r2SCAN+rVV10 gives hexagonal K6Na3AlSb4 (space group #194) an average K Bader charge of 0.73 e, an average Na Bader charge of 0.78 e, an average Al Bader charge of 1.46 e and an average Sb Bader charge of -2.04 e. r²SCAN predicts that trigonal Mg2Rh3Ge (space group #164) has an average Mg Bader charge of 1.60 e, an average Rh Bader charge of -1.14 e and an average Ge Bader charge of 0.22 e. r²SCAN gives Pt4AgAu4 (space group I4/mmm) an average Pt Bader charge of -0.07 e, an average Ag Bader charge of 0.32 e and an average Au Bader charge of -0.01 e. r²SCAN gives orthorhombic Zr2AlAs (space group #38) an average Zr Bader charge of 1.12 e, an average Al Bader charge of -0.17 e and an average As Bader charge of -2.08 e. r²SCAN gives Ta4Nb4Rh (space group I4/mmm) an average Ta Bader charge of 0.22 e, an average Nb Bader charge of 0.14 e and an average Rh Bader charge of -1.44 e. r²SCAN predicts that tetragonal Rh3PdZn4 (space group #123) has an average Rh Bader charge of -0.48 e, an average Pd Bader charge of -0.43 e and an average Zn Bader charge of 0.47 e. r²SCAN gives K4Mg3F10 (space group I4/mmm) an average K Bader charge of 0.89 e, an average Mg Bader charge of 1.79 e and an average F Bader charge of -0.89 e. r2SCAN+rVV10 gives orthorhombic LiBaSbSe3 (space group #55) an average Li Bader charge of 0.88 e, an average Ba Bader charge of 1.48 e, an average Sb Bader charge of 0.89 e and an average Se Bader charge of -1.08 e. r2SCAN+rVV10 gives triclinic C16H13BF2O3 (space group #2) an average C Bader charge of 0.13 e, an average H Bader charge of 0.07 e, an average B Bader charge of 2.48 e, an average O Bader charge of -1.28 e and an average F Bader charge of -0.86 e. r²SCAN gives tetragonal MnPd5Cu2 (space group #139) an average Mn Bader charge of 0.93 e, an average Pd Bader charge of -0.27 e and an average Cu Bader charge of 0.21 e. r2SCAN+rVV10 predicts that cubic Sr4P2Se (space group #227) has an average Sr Bader charge of 1.44 e, an average P Bader charge of -2.09 e and an average Se Bader charge of -1.57 e. r²SCAN gives monoclinic LaSi5 (space group #12) an average La Bader charge of 1.48 e and an average Si Bader charge of -0.30 e. r²SCAN gives Pd14ZnBi (space group P4/mmm) an average Pd Bader charge of -0.10 e, an average Zn Bader charge of 0.58 e and an average Bi Bader charge of 0.77 e. r2SCAN+U gives tetragonal K3ZnNi2F9 (space group #123) an average K Bader charge of 0.90 e, an average Zn Bader charge of 1.52 e, an average Ni Bader charge of 1.49 e and an average F Bader charge of -0.80 e. r²SCAN predicts that ScTaPd2Sn2 (space group Pmn21) has an average Sc Bader charge of 1.61 e, an average Ta Bader charge of 1.37 e, an average Pd Bader charge of -1.41 e and an average Sn Bader charge of -0.08 e. r²SCAN predicts that trigonal Cs3Na2ScF9 (space group #164) has an average Cs Bader charge of 0.92 e, an average Na Bader charge of 0.90 e, an average Sc Bader charge of 2.23 e and an average F Bader charge of -0.75 e.